First-principles data

1. gaseous Hf(NEt2)2, name: bis(diethylamido)hafnium: ωB97M-V without VV10//ωB97X-D3(BJ) (remark: not checked against measurements) orientationally averaged static electronic polarizability 29.4 Å^3
2. clean Si(001)-2×1, with one C atom just under the site, reaction SiH2Cl2(g) → SiHCl2* + H* (dissociative adsorption) at the two atoms of one dimer (bare Si and bare Si), 2.36 nm² cell: r²SCAN+rVV10 ZPE(TS) − ZPE(adsorbed state) -0.01 eV, zero-point vibrational contribution to the energy of the activated complex, relative to the separated reactants -0.01 eV, zero-point vibrational contribution to ΔE_ads in the pre-reaction state 0.00 eV, zero-point energy correction to the reaction energy from the separated reactants to the product 0.03 eV
3. H-terminated Si(111) (one H per surface Si atom), etch step (*Si)GeHCl2 + HF(g) → *SiH + GeHCl2F(g) (HF breaking the last Ge-Si back bond), 1.15 nm² cell: HSE06-D3(BJ)//r²SCAN+rVV10 (remark: its k-points omit Γ, so the gap may be too wide) slab LUMO energy vs. vacuum after reaction, with any gas-phase product removed -3.46 eV
4. an isolated pair of neutral Ne and Te atoms, lowest electronic state found, the interaction energy over the bare nuclei's repulsion: scalar-relativistic r²SCAN (remark: not checked against measurements) interatomic screening function at 0.2 Å separation 0.251, interatomic screening function at 0.25 Å separation 0.193, interatomic screening function at 0.3 Å separation 0.153, interatomic screening function at 0.35 Å separation 0.125, interatomic screening function at 0.4 Å separation 0.102, interatomic screening function at 0.45 Å separation 0.0829
5. CrB-type zirconium monosilicide: LAK (remark: not checked against measurements) combined area of the spin-up and spin-down Fermi surfaces 13.1 Å⁻², average Fermi velocity 6.47 ×10⁵ m/s, g(EF), electronic density of states per atom at the Fermi level 0.239 states/(eV atom)
6. bare Ru(0001) slab, reaction [C5H6O2]H* + Hf(MeCp)2Me(OMe) → [C5H6O2]Hf(MeCp)2(OMe)* + CH4 (Hf(MeCp)2Me(OMe) = methoxo(methyl)bis(methylcyclopentadienyl)hafnium) at a full inhibitor layer of acetylacetone (enol) (bound by Hacac → C5H7O2* + ½ H2; 2.5 per nm²), 1.57 nm² cell, gas at 10 Pa: transition-state theory on r²SCAN+rVV10 (remark: not checked against measurements; with estimated vibrations) log10 of the net rate per site in s⁻¹ at 150 °C, ignoring competing reactions -7.5, log10 of the net rate per site in s⁻¹ at 250 °C, ignoring competing reactions -6.9, log10 of the net rate per site in s⁻¹ at 350 °C, ignoring competing reactions -6.5
7. NiAs-type IrSn: r²SCAN+SOC + Boltzmann transport (remark: the same calculation in r2SCAN missed its lab check) a-axis electron mean free path at 295 K, ρλ/ρph 10.2 nm, electron mean free path in the c direction at 295 K, as the ρλ product over the electron-phonon resistivity 7.06 nm, current-weighted electron mean free path along the a axis at 295 K 10.8 nm, c-axis electron mean free path at 295 K (current-weighted average) 8.67 nm
8. combined attack of HF and H3O⁺ on a NbO(OH)2-ONbO(OH)2 cluster representing Nb2O5 with Nb–O bond rupture in aqueous medium, 3 further explicit waters, etchant at 1 mol/L, its parts already together, an alternative to the lowest path found, a path on which the metal first binds the new group: PBE0-D3(BJ)/SMD//B3LYP-D4 (remark: this method missed its lab check; the metal has fewer neighbors than in many solids, so may react far more easily than its film; the metal may hold too few waters; ωB97M-V's barriers on metals are below measured ones; forms with a further bridge, which can be much lower, were left out) activation free energy at 25 °C (largest rise from the reactants or any earlier minimum) 40.5 kJ mol⁻¹
9. Mo at the Σ5 symmetric tilt grain boundary on the (210) plane with [001] tilt axis in fcc Rh, one solute atom per 0.81 nm²: DFT-r2SCAN (remark: not checked against measurements; the host has moments that may be an artifact) surface binding energy of the solute relative to a substitutional site in bulk Rh, negative for binding, at the most stable site on either fracture surface -0.22 eV
10. H2O adsorbed on CsCl-type RuSi(110) with Ru/Si termination: rev-vdW-DF2 zero-point energy change on adsorption (ΔZPE) 0.07 eV, Bader charge on the adsorbate (net) 0.03 e, adsorption-induced work function change at a coverage of one adsorbate per 0.97 nm² -0.57 eV, maximum harmonic vibrational wavenumber of the adsorbate 3661 1/cm
11. low-density amorphous InGaZnO4 (5.24 g/cm³), O atom (bonded to 2 Ga and 1 Zn; 2.85 Å from the defect) at an O vacancy holding two H (charge 0; as two H on metals; the missing O was bonded to 2 In and 2 Zn; nearest metals In at 1.9 Å, In at 2.2 Å, Zn at 2.3 Å, Zn at 2.3 Å and Ga at 3.4 Å): DFT-r2SCAN (remark: not checked against measurements; a learned potential made the glass; with the core hole its sign may differ) ΔEB(O 1s, initial state) with respect to the pristine-film O average -0.36 eV, defect-induced initial-state shift in the O 1s binding energy of the same atom 0.25 eV
12. W single atom on pristine 1H-phase MoS2 monolayer, free-standing, where it lands: r²SCAN+rVV10 (remark: this method missed its lab check) atom-to-midplane distance of the sheet 2.97 Å
13. Ni(Me-amd)2 adsorbed on Ni-terminated δ-Ni2Si(100) (axes b < a < c), Me-amd: N,N'-dimethylacetamidinate: detailed balance with unit sticking on optB88-vdW//rev-vdW-DF2 (remark: the same calculation in rev-vdW-DF2 missed its lab check on binding energies) log₁₀ of the desorption rate coefficient in s⁻¹ at 200 °C -24.4, log₁₀ of the desorption rate coefficient in s⁻¹ at 300 °C -16.4, log₁₀ of the desorption rate coefficient in s⁻¹ at 400 °C -10.8
14. BaAg5 (#191), (11-20) top surface, current along [0001], single crystal with fully diffuse surfaces: r²SCAN + a Boltzmann size-effect model (remark: not checked against measurements; its bulk resistivity comes from a calculation that missed its lab check) electrical resistivity at T = 295 K for a square cross-section interconnect line with 5 nm width 24.7 μΩ cm, electrical resistivity at T = 295 K for a square cross-section interconnect line with 10 nm width 18.2 μΩ cm, electrical resistivity at T = 295 K for a square cross-section interconnect line with 20 nm width 15.2 μΩ cm
15. HI adsorbed on N-terminated ε-TaN(10-11): detailed balance with unit sticking on RPBE//rev-vdW-DF2 (remark: the same calculation in rev-vdW-DF2 missed its lab check on binding energies; some starts fell apart, so it may be short-lived) log₁₀ of the desorption rate coefficient in s⁻¹ at 200 °C 9.9, log₁₀ of the desorption rate coefficient in s⁻¹ at 300 °C 10.8, log₁₀ of the desorption rate coefficient in s⁻¹ at 400 °C 11.4
16. the gas-phase dissociation TaEtCl3 → TaCl3 + C2H5: PBE0-D3(BJ)//ωB97X-D3(BJ) (remark: not checked against measurements; a ground state's spin is unsure) bond dissociation energy D_0 2.72 eV
17. α-cristobalite SiO2(101) surface with 4.9 single silanol groups per nm², C atom (in C13H17HfO; bonded to 3 C and Hf; one of 2 alike) of the adsorbed product of the step O-H* + Hf(MeCp)2Me(OMe) → O-Hf(MeCp)2(OMe)* + CH4, coverage 0.61 per nm²: HSE06 ΔSCF on r²SCAN+rVV10 geometries (remark: not checked against measurements; the product may have lower forms) core-level C 1s binding-energy shift (relative to C bonded to 3 C and Hf in gaseous Hf(MeCp)2Me(OMe)) 0.29 eV
18. amorphous Ta2O5 with 4.7 OH/nm², MoO2Cl2 adsorbed on a full inhibitor layer of trimethoxy(propyl)silane (bound by Si(nPr)(OMe)3 + H* → SiC5H13O2* + CH4O; 1.6 per nm²), less one molecule per cell,, 1.27 nm² cell: ωB97M-V//r²SCAN+rVV10 (remark: not checked against measurements; one patch of a glass that a learned potential made; the slab has a lower form) molecular adsorption energy (negative if bound) -1.20 eV
19. slab model of the tetragonal ZrO2 (110) surface (P42/nmc, free-standing, 6 cation layers), indexed on a 3.6 × 3.6 × 5.2 Å cell, with 1 × (O replaced by 2 F) on each face per 26 Å² cell: one-shot HSE06 on r²SCAN+rVV10 orbitals and geometries (remark: not checked against measurements; it may have no barrier to the lower form; only metastable; the k-mesh can miss a band edge) IP (surface with the higher vacuum level) 8.99 eV, IE (lower-E_vac face) 8.94 eV, depth of the conduction band minimum below the higher of the two surface vacuum levels 3.38 eV, EEA on the low-vacuum-level side of the slab 3.33 eV, theoretical electronic band gap (counting any surface states) 5.6 eV
20. amorphous ternary oxide containing indium and gallium in a mole ratio of 3 to 1, O atom (of a hydroxyl; neighbours In at 2.13 Å (which has 6 O), In at 2.27 Å (6 O), In at 2.30 Å (6 O); H at 1.003 Å; 1.0 Å from the defect) at interstitial H (charge +1; as a hydroxyl; nearest metals In at 2.5 Å, In at 2.7 Å, In at 2.7 Å, In at 2.9 Å and In at 3.0 Å): DFT-r2SCAN (remark: not checked against measurements; a learned potential made the glass; includes a lasting rearrangement of the glass; without the cell's charged background, about 0.2 eV higher per unit of positive charge; with the core hole its sign may differ) ΔEB(O 1s, initial state) with respect to the pristine-film O average 1.05 eV, defect-induced initial-state shift in the O 1s binding energy of the same atom 1.70 eV
21. the reaction PtO2* → PtO* + O* on Pt(111): rev-vdW-DF2 Pt–O distance in the transition state, breaking bond 2.73 Å, ν‡ (magnitude of the imaginary frequency, fixed slab) 194 1/cm, net Bader charge of the adsorbate at the transition state -0.92 e, ZPVE correction to the forward barrier height -0.03 eV
22. ReCoB (#62), r2SCAN structure, axes b < a < c: r²SCAN+SOC average Fermi velocity 2.04 ×10⁵ m/s
23. bare AlN(10-10), surface Al atom (bonded to 3 N, and to C of the adsorbate; 0.1 Å above the adsorbate-free surface's top heavy atom) beside reacted CF2 (split into CF (on Al and N) and F (on Al)), coverage 1.08 per nm²: HSE06 ΔSCF on r²SCAN+rVV10 geometries (remark: its lab check passed, but had no case like this; its calibration, in a metal, may not carry over; other products may be lower) Al 2p3/2 BE (vs. E_vac of the adsorbate-free surface, one-point calibration to experiment) 78.38 eV
24. bare C54-TiSi2(001), surface Ti atom (bonded to 8 Si, and to N of the adsorbate; 0.1 Å below the adsorbate-free surface's top heavy atom) beside reacted N2O (split into N2 (on Ti) and O (on Si and Ti)), coverage 0.64 per nm²: r²SCAN on r²SCAN+rVV10 geometries (remark: the thin slab distorts; the surface is metastable, as it has a lower form; other products may be lower) Bader charge on Ti in the ground state 1.28 e, Q_Bader of Ti (final state, incl. core-hole charge) 0.88 e
25. SiO2 on unstrained Si0.75Ge0.25(001), Ge atom (bonded to 1 H at 1.52 Å, 2 Si at 2.35 to 2.41 Å and 1 Ge at 2.42 Å; 1.4 Å into the Si0.75Ge0.25 from the interface) in a stack: HSE06 ΔSCF (remark: atoms' shifts narrowly missed their lab check; one small model of the interface; the alloy is an ordered stand-in) Ge 2p CLS vs. mean BE inside Si0.75Ge0.25 -0.17 eV
26. β-Si3N4(0001) (NH2: 6.0 nm⁻², NH: 6.0 nm⁻²), etch step (*N)2(*NH)Si(CF3) + HCl(g) → (*N)2(*NH)SiCl + CHF3(g) (HCl replacing CF3), 1.50 nm² cell: transition-state theory on HSE06-D3(BJ)//r²SCAN+rVV10 with a ωB97M-V cluster correction (remark: r2SCAN+rVV10 missed its lab check on barriers) decadic logarithm of the barrier-crossing frequency per vacant site in s⁻¹ from the gas at 1 Torr and 25 °C -34.3, decadic logarithm of the barrier-crossing frequency per vacant site in s⁻¹ from the gas at 1 Torr and 250 °C -18.2, decadic logarithm of the barrier-crossing frequency per vacant site in s⁻¹ from the gas at 1 Torr and 600 °C -9.5, log10 of the forward rate constant (s⁻¹) at 25 °C, starting from the adsorbed reactant -28.4, log10 of the forward rate constant (s⁻¹) at 250 °C, starting from the adsorbed reactant -11.1
27. polar orthorhombic HfO2 (space group 29) with cation-site Ca at 3.12% and compensating O vacancies on 1.56% of the O sublattice, (111) film at 0% biaxial strain, one quasi-random Hf31CaO63 cell, single domain, axis 1 the long one and 3 along the polarization as counted from fluorite: DFT-r2SCAN (remark: not checked against measurements) elastic stiffness C11 372 GPa, elastic stiffness C22 399 GPa, elastic stiffness C33 398 GPa, elastic stiffness C23 130 GPa, elastic stiffness C13 111 GPa, elastic stiffness C12 143 GPa
28. palladium (#225), bound vacancy–carbon pair, C next to 5 Pd: DFT-r2SCAN (remark: run without spin, though r2SCAN would give the crystal moments) lowest of the three local vibrational mode energies of C (host atoms fixed) 60 meV, energy quantum of the second-highest of the three localised carbon vibrations with the host held fixed 72 meV, highest C vibrational frequency ħω in the rigid-lattice approximation 72 meV
29. gas-phase formation of a rearranged OAc⁺ ion via e⁻ + HfCl3(OAc) → HfCl3 + OAc⁺ + 2e⁻: B2GP-PLYP-D3(BJ)//ωB97X-D3(BJ) (remark: not checked against measurements) thermochemical threshold at 0 K 13.37 eV
30. amorphous In-Ga-Zn oxide (In:Ga:Zn = 1:3:2), O atom (bonded to 3 Ga; 2.85 Å from the defect) at an O vacancy holding one H (charge -1; as H on metal; the missing O was bonded to 3 Ga; nearest metals Ga at 1.4 Å, In at 2.1 Å, Zn at 2.4 Å, Ga at 3.3 Å and Ga at 3.4 Å): DFT-r2SCAN (remark: not checked against measurements; a learned potential made the glass; metals trap two of the electrons, and in HSE06 such forms are almost never as stable as charge +1; without the cell's charged background, about 0.2 eV higher per unit of positive charge; with the core hole its sign may differ) ΔEB(O 1s, initial state) with respect to the pristine-film O average 0.33 eV, defect-induced initial-state shift in the O 1s binding energy of the same atom -0.23 eV
31. gas-phase dissociative ionization e⁻ + GeH2(OMe) → GeH2⁺ (as loosely held pieces) + OCH3 + 2 e⁻: ωB97M-V//ωB97X-D3(BJ) (remark: not checked against measurements) thermochemical threshold at 0 K 11.25 eV
32. free pair of neutral magnesium and scandium atoms, lowest electronic state found, the interaction energy over the bare nuclei's repulsion: scalar-relativistic r²SCAN (remark: not checked against measurements) interatomic screening function at 2.8 Å separation -0.000196